Simulation summary

With ωB97M-V/SMD//B3LYP-D4, we obtain for the second transition state in the aqueous cleavage of the Si-N bond of SiH-NH at a corner of the cage Si4(NH)6, whose other corners bear H (a cluster model of silicon nitride) by F⁻ (3 further explicit waters, etchant at 1 mol/L, associative path; at this point: H transfer) a Wiberg bond order (WBO) of the silicon–nitrogen bond to the leaving group of 0.47, a partial charge on the central Si from IAO population analysis of 1.51 e and a charge of the departing N atom in the intrinsic atomic orbital basis of -1.07 e. With r2SCAN+rVV10, we obtain for TiCl₄ adsorbed on chlorinated rutile TiO₂(110) with 2.6 terminal and 2.6 bridging Cl per nm² (coverage 0.87 per nm², intact) a distortion energy of the surface on adsorption of 0.46 eV, an adsorbate contribution to the deformation energy of 0.87 eV, an interaction term of the adsorption energy, with adsorbate and surface in their deformed geometries of -1.99 eV, a change in nonlocal dispersion energy on adsorption of -0.49 eV, a ZPE change on adsorption of 0.02 eV and a maximum adsorbate vibrational wavenumber (harmonic approximation) of 485 1/cm. With HISS, we obtain for an O dangling bond (backed by two Hf) near the interface of amorphous HfO2 on monolayer MoS2 (1.2 Å into the amorphous HfO2 from interface 1) (remark: one site in one model; the same calculation in HSE06 missed its lab check) an E(0/-1) − E_v, 1L-MoS₂ of 0.61 eV. Calculations on antisite silicon on the hafnium sublattice in zircon-type hafnium(IV) silicate (charge +2, spin 1, about C1 symmetry, nucleus: O with 1 Si at 1.67 Å and 1 Hf at 2.15 Å, 2.85 Å from the atom with the most spin) with r2SCAN on HSE06 geometries (remark: a lower, rearranged state exists; in a test radical the isotropic part was over 25% off the all-electron value) yield a ¹⁷O hyperfine coupling (A_xx + A_yy + A_zz)/3 of -40.5 MHz and a ¹⁷O anisotropic hfi parameter (A∥ − a)/2 of -48.8 MHz. With scalar-relativistic Hartree-Fock, we obtain for an isolated pair of neutral Sc and Zr atoms (lowest electronic state found, relative to the separate atoms) (remark: not checked against measurements) a potential energy of interaction with the atoms 2 Å apart of 3.220 eV and a potential energy of interaction with the atoms 2.2 Å apart of 1.710 eV. Calculations on an arsenic-on-indium substitution in cubic indium monophosphide (F-43m) (neutral, 1e20 defects/cm³) with HSE06 (partly with r2SCAN force constants) + T-matrix and Boltzmann transport (remark: the same calculation in r2SCAN missed its lab check; from a small supercell, whose images affect the defect strongly) yield a mean defect-induced phonon scattering rate at 0.5 THz of 0.80 ns⁻¹, a mean defect-induced phonon scattering rate at 1 THz of 28 ns⁻¹, a mean defect-induced phonon scattering rate at 1.5 THz of 170 ns⁻¹, a mean defect-induced phonon scattering rate at 2 THz of 58 ns⁻¹ and a mean defect-induced phonon scattering rate at 3 THz of 61 ns⁻¹. With HSE06-D3(BJ)//r2SCAN+rVV10 with a ωB97M-V cluster correction, we obtain for the reaction O-H* + SiMe(OMe)3 → O-SiMe(OMe)2* + MeOH (first ligand exchange) on a-SiO₂ surface with an areal OH density of 4.1 × 10¹⁴ cm⁻² (1.45 nm² cell) (remark: r2SCAN+rVV10 missed its lab check on barriers; one patch of a glass that a learned potential made) a forward barrier from the adsorbed state of 1.37 eV, an energy of the transition state with respect to the infinitely separated reactants of 0.04 eV, a backward activation energy from the adsorbed product complex of 1.30 eV and an overall energy barrier including desorption (largest rise from any state to a subsequent one) of 1.37 eV. Calculations on the reaction CH3O3S* + H2O → MeSO3H + OH* at a full inhibitor layer of methanesulfonic acid (bound by MeSO3H + NH2* → CH3SO3* + NH3; 3.4 per nm²) on amorphous Si3N4 with 4.3 NH2 and 4.3 NH per nm² (1.16 nm² cell, gas at 10 Pa) with transition-state theory on ωB97M-V//r2SCAN+rVV10 (remark: r2SCAN+rVV10 missed its lab check on layers' densities and losses; its edge-sharing tetrahedra may be unusually reactive; one patch of a glass that a learned potential made; the loss may only thin the layer; the slab has a lower form) yield a log10 of the net rate per site in s⁻¹ at 150 °C, for this reaction in the absence of competing ones of -13.4, a log10 of the net rate per site in s⁻¹ at 250 °C, for this reaction in the absence of competing ones of -10.8, a log10 of the net rate per site in s⁻¹ at 350 °C, for this reaction in the absence of competing ones of -8.9 and a log10 of the net rate per site in s⁻¹ at 450 °C, for this reaction in the absence of competing ones of -7.6. Calculations on inward diffusion of B at the Cu(111) surface (2.0 B atoms/nm², from its most stable site up to 2.15 Å deep to that 2.15 to 4.3 Å deep) with rev-vdW-DF2 + harmonic transition-state theory (remark: not checked against measurements) yield a decimal logarithm of the rate constant k in reciprocal seconds at 200 °C of -0.4, a decimal logarithm of the rate constant k in reciprocal seconds at 300 °C of 2.0 and a decimal logarithm of the rate constant k in reciprocal seconds at 400 °C of 3.6. With LAK on r2SCAN geometries, we obtain for a Zn atom (neighbours O at 1.93, 1.96 and 1.97 Å; nearest metal In at 3.07 Å; 1.89 Å from the defect) at an O vacancy (charge +1; the missing O was bonded to 2 In and 3 Zn; nearest metals Zn at 1.9 Å, In at 2.2 Å, Zn at 2.4 Å, Zn at 2.6 Å and In at 2.6 Å) in amorphous In-Zn oxide (In:Zn = 1:1) (remark: a learned potential made the glass; it may ionize in a larger cell; this form is never the stable one in HSE06) an integrated s spin density within the atom's PAW sphere of 0.030 electrons, a l = 1 projected spin population in the atom's PAW augmentation sphere of 0.042 electrons and a local d spin magnetization in the PAW sphere of 0.012 electrons. With r2SCAN+rVV10, we obtain for SF₆ adsorption on Si(100)-2×1 with a single F on each atom of every dimer (coverage 0.85 per nm², intact) (remark: at best metastable, as a reacted form is lower in r2SCAN+rVV10) a min. nonbonded d(F···F), adsorbate-surface of 2.86 Å and a largest S-F bond length change, adsorbed minus free molecule of 0.018 Å. Calculations on a tin-on-magnesium substitution in rutile magnesium difluoride with DD-RSH-CAM yield a d_min(Sn–F), q = +2 of 1.94 Å, a magnitude of the Sn displacement from its lattice site for defect charge +2 of 0.00 Å, a d_min(Sn–F), q = 0 of 2.25 Å, a magnitude of the Sn displacement from its lattice site for defect charge 0 of 0.14 Å, a d_min(Sn–F), q = -1 of 2.29 Å and a magnitude of the Sn displacement from its lattice site for defect charge -1 of 0.02 Å. Calculations on an O atom (bonded to 2 Ga and 1 Zn; to 3 Ga without the defect; 2.59 Å from the defect) at an O vacancy holding one H (charge -1; as H on metal; the missing O was bonded to 3 Ga; nearest metals In at 1.6 Å, Zn at 1.7 Å, In at 2.6 Å, Ga at 2.7 Å and Zn at 3.9 Å) in In-Ga-Zn oxide (amorphous, 1:2:1 metal atomic ratio) with HSE06 on r2SCAN geometries (remark: such values missed their lab check; a learned potential made the glass; metals trap two of the electrons, and in HSE06 such forms are almost never as stable as charge +1) yield a ¹⁷O quadrupole coupling constant (C_Q) of 4.89 MHz. Calculations on H atom transfer from adsorbed CH₃CHC to the Si-terminated Mo₃Si(110) surface, leaving CH₂CHC* with rev-vdW-DF2 (remark: not checked against measurements) yield a reaction energy for separately adsorbed reactants and products of 0.28 eV. Calculations on ordinary Ga–O bond in the vicinity of the interface of amorphous HfO₂ on amorphous InGa₃Zn₂O₈ (2.2 Å into the amorphous InGa3Zn2O8 from interface 1, total charge 0, reaction: Ga-O + H2O → Ga-OH + H-O) with HISS + transition-state theory with a kT/h prefactor (remark: one path at one site in one model; an end point may not be fully relaxed; may include a change elsewhere in the stack; not checked against measurements) yield a log₁₀ of the forward reaction rate (s⁻¹) including zero-point energy at 125 °C of 6.0, a log₁₀ of the forward reaction rate (s⁻¹) including zero-point energy at 400 °C of 9.1, a log10 of the ZPE-corrected reverse rate constant in s⁻¹ at 125 °C of 7.6 and a log10 of the ZPE-corrected reverse rate constant in s⁻¹ at 400 °C of 10.0. With r2SCAN with HSE06 band edges, we obtain for a phosphorus-on-aluminum substitution in monoclinic Al₃YN₄ (Cm) (an ordered alloy, on the 2a site with 4 N neighbours at a mean 1.96 Å) (remark: a charge may not be stable; a further charge may be stable) a most positive stable charge state of 2 e and a lowest stable charge state of -3 e.